Relaxed structures from a DFT study of these cases:
- a Si dangling bond (backed by three Si, a centre of the Pb family) with B in place of the Si near the interface of Si4O5N2 on Si(001)
- a Si dangling bond (backed by three Si, a centre of the Pb family) near the interface of Si4O5N2 on Si(001)

They can include metastable forms and reference structures, such as a clean host or a free molecule. Learned potentials proposed many of the starting structures, and made any amorphous part.

A periodic cell (BH5N22O54Si153, charge -2), relaxed in r2SCAN:
235
Lattice="11.5491 0 0 0 11.5491 0 -0.5436 -0.5228 28.8671" pbc="T T T"
O 10.915 7.288 0.145
O 0.403 11.349 0.29
O 3.305 11.316 0.317
Si 10.307 11.415 0.503
Si 9.304 3.835 0.555
O 5.148 6.024 0.588
Si 4.574 7.537 0.648
Si 4.949 11.251 0.624
Si 2.197 3.561 0.657
Si 5.19 3.282 0.825
Si 9.475 7.446 0.997
Si 2.276 7.588 1.019
Si 1.849 11.35 1.121
Si 9.565 1.788 1.809
O 5.568 8.076 1.82
Si 5.472 5.234 2.036
Si 1.797 5.524 2.027
Si 9.559 9.575 1.964
Si 5.486 1.456 2.133
Si 1.842 1.826 2.233
Si 9.386 5.51 2.216
Si 5.542 9.663 2.286
Si 1.82 9.424 2.383
Si 7.585 1.722 3.265
Si 11.357 1.854 3.412
Si 7.397 5.6 3.413
Si 11.404 5.557 3.429
Si 7.622 9.647 3.398
Si 3.654 5.56 3.51
Si 11.341 9.451 3.523
Si 3.7 1.723 3.635
Si 3.695 9.564 3.74
Si 7.496 3.65 4.745
Si 7.502 7.601 4.717
Si 7.586 -0.067 4.826
Si 11.354 7.493 4.826
Si 11.364 11.446 4.793
Si 3.7 3.687 4.925
Si 11.377 3.699 4.863
Si 3.7 7.513 4.885
Si 3.647 11.444 5.058
Si 9.477 -0.108 6.207
Si 1.744 3.684 6.247
Si 5.642 3.678 6.232
Si 9.418 3.698 6.175
Si 1.736 7.533 6.201
Si 9.41 7.527 6.157
Si 5.641 7.556 6.2
Si 5.662 11.425 6.235
Si 1.671 11.432 6.263
Si 9.443 9.478 7.526
Si 1.724 1.78 7.623
Si 5.627 1.769 7.608
Si 9.453 1.793 7.586
Si 1.743 5.627 7.594
Si 5.648 5.631 7.574
Si 9.419 5.622 7.56
Si 1.71 9.474 7.551
Si 5.621 9.482 7.57
Si 3.678 1.752 8.938
Si 3.694 5.636 8.94
Si 11.355 5.632 8.95
Si 3.649 9.498 8.892
Si 7.541 9.492 8.936
Si 11.357 9.49 8.923
Si 7.535 1.761 8.965
Si 11.365 1.778 8.976
Si 7.534 5.63 8.978
Si -0.172 -0.158 10.338
Si 3.653 -0.165 10.308
Si 7.523 -0.155 10.35
Si -0.174 3.693 10.318
Si 3.682 3.674 10.284
Si 7.52 3.678 10.312
Si -0.174 7.594 10.297
Si 3.656 7.601 10.281
Si 7.533 7.586 10.313
Si 5.578 7.678 11.634
Si 1.761 -0.166 11.723
Si 5.561 -0.159 11.68
Si 9.457 -0.149 11.707
Si 9.443 3.628 11.651
Si 1.769 3.652 11.666
Si 5.589 3.67 11.662
Si 1.745 7.582 11.688
Si 9.469 7.625 11.663
Si 9.483 5.615 12.852
Si 5.535 5.699 12.853
Si 1.754 5.595 12.975
Si 5.532 1.737 13.059
Si 9.476 1.746 13.11
Si 1.743 1.76 13.106
Si 1.798 9.474 13.134
Si 5.578 9.54 13.148
Si 9.471 9.519 13.12
Si 7.514 5.775 14.051
Si -0.215 5.444 14.266
Si 3.696 5.688 14.318
Si 7.476 1.714 14.386
Si -0.152 1.653 14.534
Si 3.645 1.761 14.521
Si -0.139 9.5 14.49
Si 7.543 9.639 14.515
Si 3.688 9.544 14.611
Si 7.322 3.853 15.289
Si -0.121 7.388 15.518
Si 7.523 7.561 15.591
Si 3.604 3.806 15.734
Si -0.258 3.607 15.844
Si 3.724 7.5 15.868
Si 0.081 -0.222 16.034
Si 3.464 -0.065 16.04
Si 7.603 -0.02 16.056
Si 9.066 3.863 16.748
Si 5.609 4.45 16.797
Si 9.49 7.099 16.764
Si 5.765 6.805 16.938
Si 1.684 6.86 16.904
Si 1.708 4.377 17.04
B 1.762 -0.112 17.09
Si 5.508 -0.039 17.294
N 9.273 5.441 17.4
Si 9.723 -0.051 17.464
O 8.29 2.788 17.794
O 1.356 7.777 18.227
O 5.378 10.101 18.212
O 6.023 3.962 18.35
N 5.65 1.346 18.432
N 9.762 7.64 18.416
O 2.022 3.728 18.523
O 6.271 6.976 18.503
O 9.445 10.242 18.47
O 10.166 1.127 18.554
Si 6.884 2.605 18.606
Si 9.688 6.012 18.932
Si 1.839 -0.054 19.084
O 11.114 5.437 19.448
Si 9.383 8.946 19.422
Si 4.402 9.942 19.527
N 3.536 -0.106 19.568
Si 1.786 8.386 19.646
O 3.403 8.655 19.554
Si 4.514 1.304 19.768
N 1.033 1.497 19.835
Si 7.127 7.063 19.874
N 1.163 10.005 19.947
Si 10.875 1.334 20.009
Si 1.91 3.023 19.98
N 7.794 8.659 20.022
O 7.383 2.334 20.12
N 8.473 5.921 20.115
N 3.467 2.518 20.558
O 1.334 7.115 20.674
O 7.544 -0.304 20.81
Si 0.444 5.703 20.79
O 10.369 9.05 20.763
O 5.387 9.704 20.802
O 10.634 0.023 20.925
O 10.154 2.509 20.893
O 1.316 4.29 20.941
H 6.142 6.829 20.932
Si 6.99 9.744 21.053
Si -0.067 10.214 21.117
Si 7.024 1.184 21.225
N 5.344 1.14 21.337
Si 9.007 5.638 21.712
Si 3.851 1.601 22.045
N 10.742 5.861 22.015
H 2.865 0.52 22.076
Si 9.243 2.666 22.242
O 8.615 4.154 22.224
O 7.983 1.649 22.449
O 8.1 6.684 22.564
O 7.289 9.268 22.597
O 0.591 10.35 22.623
Si 7.223 7.814 23.302
O 5.638 7.41 23.366
O 3.933 2.042 23.627
O 10.154 2.453 23.559
H 1.284 4.767 23.698
Si 10.952 6.159 23.696
O 10.786 7.744 24.055
Si 1.017 10.877 24.113
H 7.069 4.388 24.325
N 0.855 5.462 24.295
O 3.226 8.085 24.329
O 2.518 -0.077 24.37
O 9.65 5.533 24.462
O 0.047 0.537 24.572
Si 4.706 7.51 24.683
Si 3.581 1.041 24.896
Si 10.495 1.661 24.916
N 7.828 7.753 24.911
N 0.876 9.481 25.101
N 7.107 4.954 25.162
Si 8.382 6.091 25.305
Si 10.904 8.753 25.323
O 4.918 0.278 25.411
O 4.597 6.029 25.377
O 9.786 9.912 25.43
Si 2.191 8.499 25.53
O 9.225 0.921 25.605
N 5.373 8.624 25.813
Si 1.344 5.545 25.948
O 11.04 2.762 25.96
Si 7.056 8.835 26.025
N 7.273 10.558 26.02
O 3.034 1.951 26.122
Si 5.733 5.145 26.164
O 1.808 7.073 26.206
Si 8.904 11.016 26.241
O 2.473 4.467 26.382
Si 5.929 -0.077 26.647
O 2.951 9.377 26.644
O 10.886 7.91 26.702
N 5.096 3.674 26.789
N 8.865 6.162 26.932
Si 3.4 3.285 27.006
N -0.003 5.248 26.989
Si 4.446 9.104 27.165
O 6.489 1.301 27.297
Si -0.394 3.604 27.329
O 6.294 6.035 27.414
Si 10.457 6.508 27.409
O 7.449 8.385 27.544
O 9.228 11.005 27.835
Si 6.073 2.753 27.929
Si 7.627 6.8 27.943
N 5.093 10.542 27.872
O 0.717 2.839 28.205
O 4.369 7.887 28.208
O 9.869 3.572 28.274
O 7.424 3.45 28.478
H 1.211 7.306 28.53
N 3.187 2.987 28.72

A periodic cell (BH5N22O54Si153, charge -1, net moment 1 μB), relaxed in r2SCAN:
235
Lattice="11.5491 0 0 0 11.5491 0 -0.5436 -0.5228 28.8671" pbc="T T T"
O 10.915 7.288 0.147
O 0.399 11.349 0.305
O 3.304 11.32 0.327
Si 10.303 11.415 0.502
Si 9.304 3.837 0.555
O 5.147 6.024 0.591
Si 4.574 7.537 0.65
Si 4.948 11.25 0.623
Si 2.195 3.56 0.655
Si 5.188 3.281 0.822
Si 9.474 7.446 0.993
Si 2.275 7.589 1.017
Si 1.848 11.351 1.127
Si 9.564 1.789 1.811
O 5.559 8.072 1.833
Si 5.471 5.234 2.036
Si 1.797 5.526 2.029
Si 9.556 9.574 1.963
Si 5.485 1.457 2.134
Si 1.841 1.829 2.238
Si 9.386 5.513 2.218
Si 5.537 9.662 2.288
Si 1.82 9.421 2.386
Si 7.584 1.721 3.267
Si 11.354 1.859 3.417
Si 7.396 5.599 3.413
Si 11.404 5.558 3.433
Si 7.619 9.648 3.395
Si 3.654 5.56 3.513
Si 11.339 9.452 3.522
Si 3.7 1.724 3.638
Si 3.693 9.563 3.746
Si 7.497 3.65 4.742
Si 7.499 7.604 4.712
Si 7.583 -0.068 4.824
Si 11.353 7.496 4.824
Si 11.361 11.447 4.791
Si 3.701 3.687 4.926
Si 11.376 3.704 4.868
Si 3.701 7.511 4.886
Si 3.643 11.446 5.059
Si 9.475 -0.105 6.204
Si 1.745 3.684 6.247
Si 5.646 3.675 6.231
Si 9.412 3.702 6.178
Si 1.735 7.533 6.199
Si 9.404 7.53 6.153
Si 5.644 7.553 6.2
Si 5.659 11.426 6.233
Si 1.667 -0.114 6.262
Si 1.707 9.476 7.548
Si 9.441 9.48 7.525
Si 1.722 1.782 7.624
Si 5.627 1.767 7.608
Si 9.452 1.794 7.586
Si 1.743 5.628 7.595
Si 5.653 5.627 7.578
Si 9.412 5.629 7.565
Si 5.619 9.482 7.568
Si 3.677 1.755 8.935
Si 3.696 5.636 8.936
Si 11.351 5.634 8.947
Si 3.647 9.5 8.885
Si 7.538 9.494 8.933
Si 11.355 9.49 8.919
Si 7.535 1.76 8.965
Si 11.364 1.781 8.974
Si 7.533 5.63 8.992
Si -0.174 -0.158 10.332
Si 3.654 -0.164 10.302
Si 7.523 -0.155 10.348
Si -0.177 3.696 10.314
Si 3.682 3.677 10.28
Si 7.521 3.67 10.319
Si -0.176 7.594 10.292
Si 3.656 7.603 10.273
Si 7.532 7.596 10.318
Si 5.571 7.682 11.639
Si 1.761 -0.165 11.713
Si 5.558 -0.156 11.684
Si 9.459 -0.151 11.709
Si 9.447 3.627 11.657
Si 1.768 3.659 11.656
Si 5.584 3.67 11.666
Si 1.744 7.578 11.677
Si 9.472 7.625 11.666
Si 9.482 5.615 12.855
Si 5.535 5.702 12.853
Si 1.753 5.597 12.971
Si 5.532 1.741 13.068
Si 9.473 1.742 13.115
Si 1.742 1.763 13.089
Si 1.795 9.474 13.118
Si 9.471 9.517 13.125
Si 5.58 9.546 13.155
Si 7.513 5.779 14.05
Si -0.214 5.445 14.262
Si 3.696 5.692 14.311
Si 7.476 1.715 14.392
Si -0.144 1.659 14.524
Si 3.635 1.769 14.509
Si -0.133 9.495 14.48
Si 7.544 9.639 14.519
Si 3.677 9.538 14.6
Si 7.322 3.857 15.287
Si -0.125 7.386 15.517
Si 7.524 7.561 15.592
Si 3.608 3.813 15.728
Si -0.261 3.61 15.843
Si 3.727 7.499 15.867
Si 0.062 -0.222 16.019
Si 3.477 -0.069 16.022
Si 7.602 -0.017 16.061
Si 9.063 3.864 16.748
Si 5.611 4.452 16.798
Si 9.489 7.098 16.768
Si 5.768 6.807 16.943
Si 1.684 6.865 16.902
Si 1.71 4.374 17.041
B 1.757 -0.121 17.096
Si 5.51 -0.038 17.299
N 9.277 5.44 17.399
Si 9.717 -0.05 17.469
O 8.287 2.782 17.783
O 1.359 7.787 18.219
O 5.373 10.099 18.206
O 6.024 3.961 18.346
N 5.645 1.347 18.429
N 9.765 7.64 18.414
O 10.171 1.128 18.548
O 2.029 3.715 18.516
O 6.273 6.976 18.503
O 9.446 10.238 18.465
Si 6.885 2.603 18.605
Si 9.69 6.011 18.935
Si 1.837 -0.056 19.107
O 11.119 5.437 19.443
Si 9.383 8.944 19.424
O 3.404 8.655 19.546
Si 4.405 9.941 19.528
N 3.537 -0.106 19.565
Si 1.789 8.383 19.648
Si 4.517 1.304 19.774
N 1.038 1.493 19.827
Si 7.129 7.061 19.878
N 1.164 10.003 19.948
Si 10.876 1.333 20.008
Si 1.916 3.022 19.982
N 7.795 8.658 20.02
O 7.388 2.329 20.114
N 8.475 5.919 20.114
N 3.469 2.516 20.56
O 1.337 7.112 20.668
O 7.547 -0.306 20.805
Si 0.444 5.7 20.79
O 10.372 9.048 20.759
O 5.39 9.704 20.8
O 10.636 0.02 20.919
O 10.16 2.509 20.891
O 1.318 4.288 20.933
H 6.14 6.827 20.932
Si 6.993 9.743 21.056
Si -0.067 10.212 21.122
Si 7.03 1.181 21.225
N 5.349 1.14 21.336
Si 9.008 5.638 21.715
N 10.745 5.861 22.014
H 2.872 0.517 22.075
Si 3.857 1.6 22.051
Si 9.249 2.666 22.243
O 8.618 4.152 22.22
O 7.991 1.647 22.445
O 8.1 6.686 22.56
O 7.292 9.268 22.597
O 0.593 10.35 22.622
Si 7.224 7.813 23.304
O 5.638 7.412 23.367
O 3.937 2.041 23.63
O 10.161 2.453 23.557
H 1.28 4.758 23.706
Si 10.954 6.159 23.698
O 10.787 7.744 24.055
Si 1.018 10.877 24.116
H 7.069 4.384 24.328
N 0.856 5.462 24.297
O 3.227 8.086 24.331
O 2.52 -0.078 24.37
O 9.65 5.532 24.459
O 0.049 0.537 24.572
Si 4.706 7.51 24.683
Si 3.582 1.039 24.899
Si 10.497 1.66 24.916
N 7.829 7.751 24.912
N 0.877 9.48 25.102
N 7.107 4.952 25.164
Si 8.382 6.089 25.305
Si 10.904 8.752 25.324
O 4.918 0.277 25.416
O 4.597 6.028 25.378
O 9.787 9.911 25.431
Si 2.191 8.499 25.532
O 9.225 0.922 25.603
N 5.374 8.623 25.816
Si 1.344 5.546 25.95
O 11.039 2.762 25.962
Si 7.057 8.835 26.026
N 7.274 10.558 26.023
O 3.033 1.949 26.125
Si 5.732 5.145 26.164
O 1.81 7.072 26.21
Si 8.904 11.017 26.24
O 2.472 4.466 26.386
Si 5.931 -0.077 26.649
O 2.951 9.376 26.649
O 10.886 7.909 26.703
N 5.095 3.673 26.791
N 8.865 6.159 26.933
Si 3.4 3.285 27.005
N -0.002 5.248 26.992
Si 4.447 9.104 27.166
O 6.49 1.3 27.303
Si -0.396 3.605 27.329
O 6.292 6.033 27.416
Si 10.457 6.508 27.409
O 7.45 8.384 27.546
O 9.229 11.009 27.835
Si 6.073 2.754 27.928
Si 7.626 6.798 27.94
N 5.094 10.542 27.876
O 0.711 2.835 28.211
O 4.373 7.891 28.217
O 9.868 3.574 28.277
O 7.419 3.451 28.489
H 1.209 7.307 28.53
N 3.184 2.987 28.723

A periodic cell (BH5N22O54Si153), relaxed in r2SCAN:
235
Lattice="11.5491 0 0 0 11.5491 0 -0.5436 -0.5228 28.8671" pbc="T T T"
O 10.917 7.287 0.151
O 0.401 11.349 0.308
O 3.306 11.32 0.329
Si 10.305 11.415 0.501
Si 9.304 3.837 0.554
O 5.15 6.024 0.593
Si 4.95 11.25 0.624
Si 2.195 3.559 0.658
Si 4.575 7.536 0.651
Si 5.189 3.281 0.824
Si 9.475 7.445 0.995
Si 2.275 7.588 1.016
Si 1.85 11.35 1.129
Si 9.564 1.789 1.811
O 5.557 8.071 1.839
Si 5.472 5.233 2.037
Si 1.797 5.527 2.029
Si 9.557 9.574 1.962
Si 5.485 1.456 2.137
Si 1.841 1.828 2.241
Si 9.388 5.511 2.219
Si 5.537 9.662 2.289
Si 1.821 9.419 2.387
Si 7.584 1.721 3.266
Si 11.352 1.86 3.418
Si 7.397 5.6 3.413
Si 11.404 5.559 3.433
Si 7.62 9.648 3.394
Si 3.654 5.56 3.513
Si 11.339 9.452 3.521
Si 3.7 1.724 3.64
Si 3.694 9.563 3.747
Si 7.496 3.65 4.741
Si 7.499 7.604 4.71
Si 7.582 -0.067 4.822
Si 11.352 7.496 4.824
Si 11.36 11.447 4.79
Si 3.7 3.688 4.926
Si 11.374 3.705 4.869
Si 3.701 7.51 4.887
Si 3.642 11.446 5.06
Si 9.473 -0.105 6.201
Si 1.743 3.686 6.246
Si 5.646 3.676 6.23
Si 9.409 3.704 6.178
Si 1.734 7.533 6.198
Si 9.402 7.53 6.152
Si 5.645 7.552 6.2
Si 5.659 11.426 6.231
Si 1.665 -0.113 6.26
Si 1.704 9.477 7.544
Si 9.438 9.482 7.522
Si 1.719 1.783 7.621
Si 5.625 1.768 7.605
Si 9.448 1.794 7.583
Si 1.741 5.629 7.594
Si 5.654 5.626 7.58
Si 9.407 5.63 7.567
Si 5.618 9.483 7.565
Si 3.675 1.757 8.93
Si 3.695 5.637 8.934
Si 11.348 5.635 8.944
Si 3.645 9.501 8.879
Si 7.536 9.496 8.931
Si 11.352 9.49 8.914
Si 7.532 1.76 8.963
Si 11.36 1.783 8.969
Si 7.53 5.631 9.001
Si -0.181 -0.157 10.324
Si 3.654 -0.163 10.294
Si 7.519 -0.154 10.346
Si -0.183 3.696 10.31
Si 3.681 3.677 10.276
Si 7.517 3.664 10.323
Si -0.182 7.596 10.288
Si 3.655 7.606 10.269
Si 7.528 7.604 10.323
Si 1.764 3.668 11.647
Si 5.564 7.685 11.642
Si 1.758 -0.163 11.696
Si 5.553 -0.153 11.682
Si 9.457 -0.15 11.706
Si 9.446 3.627 11.66
Si 5.577 3.671 11.668
Si 1.74 7.572 11.666
Si 9.471 7.626 11.668
Si 9.477 5.617 12.855
Si 5.535 5.704 12.851
Si 1.751 5.599 12.97
Si 5.533 1.737 13.073
Si 9.464 1.738 13.117
Si 1.738 1.762 13.07
Si 1.792 9.477 13.096
Si 9.459 9.522 13.125
Si 5.581 9.555 13.159
Si 7.51 5.783 14.052
Si -0.218 5.447 14.256
Si 3.696 5.696 14.303
Si 7.472 1.721 14.401
Si -0.137 1.687 14.51
Si 3.617 1.797 14.494
Si -0.127 9.474 14.457
Si 7.54 9.639 14.529
Si 3.658 9.515 14.585
Si 7.318 3.863 15.29
Si -0.132 7.381 15.522
Si 7.521 7.561 15.597
Si 3.61 3.829 15.732
Si -0.267 3.622 15.848
Si 3.73 7.49 15.872
Si 0.01 -0.224 15.993
Si 3.502 -0.066 15.999
Si 7.594 -0.015 16.062
Si 9.056 3.869 16.751
Si 5.613 4.455 16.805
Si 9.483 7.1 16.776
Si 1.681 6.874 16.9
Si 1.71 4.381 17.042
Si 5.772 6.809 16.953
B 1.737 -0.126 17.069
Si 5.519 -0.035 17.314
N 9.275 5.442 17.402
Si 9.689 -0.049 17.479
O 8.286 2.781 17.784
O 1.364 7.83 18.2
O 5.371 10.099 18.206
N 5.643 1.351 18.431
O 6.023 3.961 18.353
N 9.768 7.64 18.418
O 10.173 1.129 18.539
O 2.039 3.697 18.505
O 6.272 6.978 18.512
O 9.442 10.236 18.469
Si 6.887 2.606 18.612
Si 9.69 6.01 18.94
Si 1.836 -0.058 19.162
O 11.123 5.437 19.438
Si 9.379 8.939 19.43
O 3.406 8.66 19.545
Si 4.414 9.938 19.536
N 3.539 -0.105 19.553
Si 1.794 8.377 19.649
Si 4.524 1.308 19.784
N 1.043 1.485 19.795
Si 7.128 7.057 19.89
N 1.165 10.005 19.942
Si 10.871 1.333 20.002
Si 1.927 3.027 19.981
N 7.793 8.656 20.026
O 7.393 2.324 20.114
N 8.476 5.917 20.117
N 3.47 2.511 20.564
O 1.342 7.106 20.65
O 7.55 -0.308 20.803
Si 0.44 5.697 20.792
O 10.378 9.047 20.758
O 5.393 9.709 20.805
O 10.643 0.02 20.91
O 10.173 2.51 20.888
O 1.318 4.282 20.922
H 6.135 6.822 20.938
Si 6.998 9.742 21.068
Si -0.069 10.21 21.131
Si 7.038 1.179 21.231
N 5.354 1.14 21.337
Si 9.01 5.64 21.722
N 10.749 5.861 22.014
H 2.88 0.512 22.073
Si 3.863 1.598 22.064
Si 9.26 2.668 22.248
O 8.622 4.15 22.213
O 8.005 1.644 22.443
O 8.1 6.694 22.552
O 7.296 9.27 22.604
O 0.607 10.351 22.615
Si 7.226 7.813 23.314
O 5.641 7.414 23.367
O 3.941 2.038 23.636
O 10.175 2.455 23.555
H 1.235 4.704 23.734
Si 10.957 6.158 23.704
O 10.795 7.742 24.056
Si 1.024 10.876 24.122
H 7.07 4.378 24.334
N 0.858 5.457 24.296
O 3.231 8.088 24.329
O 2.525 -0.078 24.366
O 9.644 5.532 24.448
O 0.052 0.536 24.561
Si 4.709 7.509 24.686
Si 3.586 1.036 24.91
Si 10.504 1.66 24.919
N 7.834 7.749 24.916
N 0.88 9.479 25.099
N 7.107 4.951 25.165
Si 8.383 6.085 25.31
Si 10.907 8.752 25.328
O 4.923 0.275 25.417
O 4.598 6.027 25.378
O 9.791 9.912 25.429
Si 2.196 8.498 25.532
O 9.229 0.921 25.598
N 5.378 8.621 25.819
O 11.047 2.762 25.961
Si 1.346 5.543 25.952
Si 7.06 8.834 26.032
N 7.277 10.557 26.024
O 3.033 1.946 26.13
Si 5.732 5.144 26.166
O 1.808 7.071 26.203
Si 8.908 11.017 26.24
O 2.473 4.463 26.385
O 2.953 9.373 26.649
Si 5.936 -0.078 26.653
O 10.887 7.908 26.705
N 5.095 3.671 26.793
N 8.869 6.155 26.936
Si 3.4 3.284 27.009
N 0.001 5.246 26.995
Si 4.45 9.103 27.168
O 6.495 1.3 27.305
Si -0.393 3.603 27.332
O 6.293 6.033 27.416
Si 10.46 6.507 27.413
O 7.455 8.382 27.549
O 9.234 11.012 27.834
Si 6.074 2.753 27.93
Si 7.627 6.795 27.943
N 5.096 10.542 27.878
O 0.71 2.832 28.215
O 4.377 7.892 28.221
O 9.867 3.569 28.274
O 7.418 3.454 28.494
H 1.209 7.307 28.529
N 3.185 2.986 28.727

A periodic cell (BH5N22O54Si153, charge +2), relaxed in r2SCAN:
235
Lattice="11.5491 0 0 0 11.5491 0 -0.5436 -0.5228 28.8671" pbc="T T T"
O 10.911 7.284 0.153
O 0.393 11.347 0.337
O 3.304 11.325 0.363
Si 9.296 3.839 0.546
Si 10.295 11.418 0.496
Si 2.19 3.552 0.648
O 5.15 6.017 0.606
Si 4.952 11.258 0.615
Si 4.582 7.534 0.65
Si 5.184 3.273 0.808
Si 9.466 7.44 0.983
Si 2.278 7.583 1.01
Si 1.843 11.349 1.14
Si 9.557 1.792 1.823
O 5.563 8.074 1.84
Si 5.473 5.226 2.042
Si 1.797 5.524 2.043
Si 9.544 9.568 1.968
Si 5.49 1.462 2.15
Si 9.387 5.512 2.224
Si 1.832 1.835 2.263
Si 5.537 9.657 2.303
Si 1.815 9.402 2.399
Si 7.586 1.72 3.276
Si 11.344 1.86 3.425
Si 7.399 5.592 3.417
Si 11.401 5.551 3.433
Si 7.618 9.649 3.407
Si 3.652 5.545 3.515
Si 11.328 9.457 3.521
Si 3.701 1.718 3.641
Si 3.684 9.554 3.753
Si 7.499 7.6 4.716
Si 7.584 -0.069 4.837
Si 7.496 3.65 4.753
Si 11.355 7.493 4.829
Si 11.359 11.443 4.807
Si 3.698 3.682 4.942
Si 11.37 3.707 4.884
Si 3.704 7.496 4.897
Si 3.645 11.434 5.072
Si 9.47 -0.104 6.214
Si 5.646 3.671 6.237
Si 9.408 3.702 6.186
Si 1.735 7.531 6.199
Si 5.647 7.549 6.204
Si 9.402 7.53 6.152
Si 5.662 11.425 6.241
Si 1.665 -0.114 6.27
Si 1.742 3.681 6.253
Si 9.441 9.477 7.527
Si 1.722 1.78 7.632
Si 5.625 1.768 7.616
Si 9.45 1.795 7.593
Si 1.741 5.626 7.599
Si 5.648 5.624 7.584
Si 9.41 5.63 7.568
Si 1.714 9.47 7.554
Si 5.62 9.48 7.571
Si 3.677 1.754 8.939
Si 3.695 5.637 8.937
Si 11.347 5.636 8.945
Si 3.653 9.498 8.889
Si 7.537 9.494 8.934
Si 11.352 9.489 8.914
Si 7.534 1.758 8.967
Si 11.36 1.779 8.974
Si 7.53 5.632 8.998
Si -0.176 -0.16 10.323
Si 3.658 -0.163 10.302
Si 7.522 -0.155 10.345
Si -0.18 3.696 10.307
Si 3.678 3.68 10.277
Si 7.517 3.668 10.319
Si -0.177 7.592 10.286
Si 3.657 7.601 10.273
Si 7.527 7.599 10.32
Si 5.568 7.684 11.648
Si 1.756 -0.165 11.7
Si 5.559 -0.156 11.687
Si 9.459 -0.154 11.701
Si 9.447 3.625 11.655
Si 1.763 3.668 11.65
Si 5.579 3.671 11.666
Si 1.741 7.575 11.669
Si 9.471 7.628 11.664
Si 9.479 5.615 12.844
Si 5.527 5.7 12.85
Si 1.751 5.602 12.964
Si 5.534 1.744 13.069
Si 9.467 1.734 13.108
Si 1.739 1.761 13.067
Si 1.795 9.476 13.099
Si 9.461 9.52 13.119
Si 5.58 9.554 13.16
Si 7.513 5.781 14.052
Si -0.218 5.448 14.256
Si 3.691 5.697 14.31
Si 7.479 1.717 14.402
Si -0.137 1.683 14.512
Si 3.617 1.796 14.496
Si -0.131 9.475 14.46
Si 7.543 9.639 14.528
Si 3.657 9.518 14.592
Si 7.309 3.86 15.281
Si -0.128 7.38 15.518
Si 7.518 7.56 15.588
Si 3.607 3.826 15.728
Si -0.261 3.624 15.838
Si 3.73 7.494 15.874
Si 0.008 -0.225 15.991
Si 3.504 -0.063 15.998
Si 7.593 -0.017 16.062
Si 9.052 3.865 16.755
Si 5.612 4.456 16.807
Si 9.482 7.096 16.78
Si 1.679 6.876 16.909
Si 5.772 6.812 16.957
B 1.734 -0.127 17.073
Si 1.71 4.38 17.05
Si 5.518 -0.034 17.323
N 9.275 5.438 17.394
Si 9.689 -0.05 17.487
O 8.28 2.778 17.771
O 1.355 7.839 18.195
O 5.368 10.095 18.197
O 6.026 3.961 18.345
N 5.638 1.352 18.427
N 9.762 7.637 18.412
O 10.171 1.132 18.535
O 2.038 3.686 18.5
O 6.279 6.977 18.506
O 9.44 10.229 18.46
Si 6.883 2.602 18.614
Si 9.686 6.007 18.944
Si 1.834 -0.061 19.173
O 11.121 5.436 19.429
Si 9.375 8.937 19.433
N 3.539 -0.108 19.545
O 3.404 8.656 19.531
Si 4.412 9.934 19.535
Si 1.793 8.376 19.651
Si 4.521 1.306 19.787
N 1.04 1.481 19.791
Si 7.125 7.056 19.895
N 1.165 10.003 19.944
Si 10.869 1.332 20.006
Si 1.925 3.023 19.984
N 7.79 8.654 20.025
O 7.395 2.319 20.11
N 8.471 5.914 20.114
N 3.467 2.508 20.564
O 1.339 7.101 20.642
O 7.547 -0.309 20.797
Si 0.436 5.694 20.789
O 10.379 9.041 20.752
O 5.391 9.705 20.8
O 10.637 0.014 20.903
O 10.171 2.509 20.886
O 1.313 4.28 20.915
H 6.123 6.82 20.934
Si 6.996 9.741 21.069
Si -0.073 10.206 21.133
Si 7.039 1.176 21.232
N 5.353 1.14 21.335
Si 9.006 5.636 21.723
N 10.746 5.86 22.01
H 2.882 0.507 22.073
Si 3.863 1.596 22.067
Si 9.258 2.667 22.248
O 8.618 4.147 22.212
O 8.005 1.64 22.442
O 8.095 6.692 22.55
O 7.294 9.27 22.604
O 0.6 10.347 22.616
Si 7.222 7.812 23.312
O 5.636 7.415 23.367
O 3.94 2.035 23.639
O 10.174 2.456 23.554
H 1.253 4.722 23.726
Si 10.955 6.156 23.701
O 10.789 7.739 24.059
Si 1.019 10.872 24.121
H 7.06 4.377 24.332
N 0.854 5.456 24.298
O 3.224 8.091 24.336
O 2.522 -0.085 24.367
O 9.642 5.528 24.448
O 0.048 0.532 24.564
Si 4.702 7.51 24.683
Si 3.58 1.029 24.906
Si 10.501 1.657 24.914
N 7.829 7.745 24.917
N 0.874 9.478 25.105
N 7.102 4.947 25.166
Si 8.379 6.08 25.304
Si 10.902 8.749 25.328
O 4.917 0.272 25.424
O 4.59 6.029 25.38
O 9.784 9.908 25.433
Si 2.188 8.497 25.537
O 9.226 0.923 25.6
N 5.374 8.621 25.821
O 11.046 2.757 25.962
Si 1.341 5.545 25.951
Si 7.058 8.831 26.029
N 7.276 10.554 26.031
O 3.027 1.938 26.132
Si 5.726 5.146 26.16
O 1.803 7.071 26.215
Si 8.906 11.018 26.233
O 2.464 4.462 26.395
Si 5.936 -0.079 26.649
O 10.88 7.909 26.71
O 2.945 9.37 26.663
N 5.088 3.671 26.793
N 8.862 6.149 26.935
Si 3.395 3.279 26.994
N -0.004 5.245 27
Si 4.445 9.102 27.164
O 6.497 1.296 27.31
Si -0.402 3.603 27.324
O 6.282 6.026 27.423
Si 10.453 6.506 27.408
O 7.448 8.379 27.552
O 9.235 11.017 27.835
Si 6.071 2.751 27.915
Si 7.619 6.792 27.931
N 5.09 10.543 27.883
O 0.692 2.829 28.225
O 4.378 7.9 28.232
O 9.858 3.564 28.274
O 7.402 3.455 28.508
H 1.202 7.309 28.529
N 3.177 2.978 28.727
